Within rev-vdW-DF2, WHf2VC4 in Pmmm, orthorhombic is found to have a N(E) within ~0.2 eV of E_F of 0.425 states/eV per atom. Ru2Ni in P-3m1, trigonal (lattice fixed to that of NiCu2) was studied in LDA, where its N(E) within ~0.2 eV of E_F equals 1.243 states/eV per atom and its average Fermi velocity equals 3.988 10⁵ m/s. ZnIrSr2C in P4/mmm, tetragonal (lattice fixed to that of Sr2IrAuC) was studied in r2SCAN+SOC, where its N(E) within ~0.2 eV of E_F equals 0.462 states/eV per atom. MoTaCN in R3m, rhombohedral was studied in HSE06, where its N(E) within ~0.2 eV of E_F equals 0.264 states/eV per atom and its average Fermi velocity equals 7.267 10⁵ m/s. ScY2Al in P4/mmm, tetragonal was studied in PBEsol, where its N(E) within ~0.2 eV of E_F equals 1.182 states/eV per atom, its average Fermi velocity equals 2.215 10⁵ m/s, its G_VRH equals 26.89 GPa, its isotropic Young's modulus in the Voigt–Reuss–Hill (VRH) scheme equals 69.35 GPa, its elastic stiffness constant C11 equals 88.70 GPa and its elastic stiffness constant C12 equals 23.79 GPa. Within LAK, NbTiSc2Ge2 in P-4m2, tetragonal is found to have a N(E) within ~0.2 eV of E_F of 0.684 states/eV per atom. Pb2SiGe3 in Cm, monoclinic was studied in HSE06, where its N(E) within ~0.2 eV of E_F equals 0.038 states/eV per atom, its G_VRH equals 34.45 GPa, its isotropic Young's modulus in the Voigt–Reuss–Hill (VRH) scheme equals 84.75 GPa, its Poisson's ratio from the Hill-averaged bulk and shear moduli equals 0.230, its polycrystalline longitudinal sound velocity equals 3.858 km s⁻¹ and its transverse acoustic velocity v_T in polycrystalline form equals 2.284 km s⁻¹. Zn4S2SeTe in R3m, rhombohedral was studied in LDA, where its N(E) within ~0.2 eV of E_F equals 0.186 states/eV per atom. Within LDA, In4NAs2Sb in R3m is found to have a N(E) within ~0.2 eV of E_F of 0.111 states/eV per atom. 1T-TiS2 in P-3m1 (+2.4% shear strain between [1-100] and [11-20]) was studied in r2SCAN+D3(BJ), where its N(E) within ~0.2 eV of E_F equals 0.069 states/eV per atom, its strain energy equals 2.152 meV per atom and its shear stress equals 1.490 GPa. W4Ta in R-3m, rhombohedral (-1% (11-20) biaxial strain) was studied in OFR2, where its N(E) within ~0.2 eV of E_F equals 0.382 states/eV per atom, its strain energy equals 4.972 meV per atom and its average in-plane normal stress (+ tensile, − compressive) equals -5.039 GPa. PbGe2Si5 in R3m was studied in PBEsol, where its N(E) within ~0.2 eV of E_F equals 0.132 states/eV per atom. Within vdW-DF2, ZnCuY in C2/m, monoclinic is found to have a N(E) within ~0.2 eV of E_F of 0.900 states/eV per atom. Within PBEsol, Mo4Cr in R-3m, rhombohedral is found to have a N(E) within ~0.2 eV of E_F of 0.676 states/eV per atom. Pb2Ge3 in C2/m was studied in SOGGA, where its N(E) within ~0.2 eV of E_F equals 0.172 states/eV per atom. SnInSb in P3m1, trigonal (+0.75% [0001] uniaxial strain) was studied in OFR2, where its N(E) within ~0.2 eV of E_F equals 0.389 states/eV per atom, its average Fermi velocity equals 8.836 10⁵ m/s, its strain energy equals 0.963 meV per atom and its stress along the uniaxial loading direction (positive for tension) equals 0.261 GPa. Within vdW-DF-cx, Ta3Se2 in I4/mmm is found to have a N(E) within ~0.2 eV of E_F of 0.444 states/eV per atom. Within PBEsol, LaIrIn5 in P4/mmm is found to have a N(E) within ~0.2 eV of E_F of 0.333 states/eV per atom. GaCuAgIr in F-43m, cubic (lattice fixed to that of IrPdCuGa) was studied in PBEsol, where its N(E) within ~0.2 eV of E_F equals 0.355 states/eV per atom, its average Fermi velocity equals 7.563 10⁵ m/s, its intraband plasma frequency ω_p (isotropic average) equals 6.909 eV and its ρ × λ (directional average) equals 8.844 10⁻¹⁶ Ω m². Within LDA, AuIn2Sn2Sb in R-3m (remark: doubtful) is found to have a N(E) within ~0.2 eV of E_F of 0.409 states/eV per atom. CuPdBa2Sb2 in P-6m2, hexagonal was studied in r2SCAN, where its N(E) within ~0.2 eV of E_F equals 0.279 states/eV per atom, its intraband plasma frequency ω_p (isotropic average) equals 3.101 eV, its free-carrier plasma energy in the ab plane equals 3.796 eV, its unscreened plasma frequency along c equals 0.181 eV, its ρ × λ (directional average) equals 35.86 10⁻¹⁶ Ω m² and its ab-plane ρ × λ equals 23.94 10⁻¹⁶ Ω m². BiIn2Se in R-3m, rhombohedral was studied in r2SCAN, where its N(E) within ~0.2 eV of E_F equals 0.371 states/eV per atom and its average Fermi velocity equals 9.063 10⁵ m/s. In2Ga2N3As in P3m1 was studied in HSE03, where its N(E) within ~0.2 eV of E_F equals 0.059 states/eV per atom. Within SCAN+rVV10, MnNaSe2 in I-4m2, tetragonal is found to have a N(E) within ~0.2 eV of E_F of 0.344 states/eV per atom, an average Fermi velocity of 4.119 10⁵ m/s, a degree of spin polarisation around E_F of 99.98 % and a highest spin moment of any atom of 4.024 Bohr magnetons.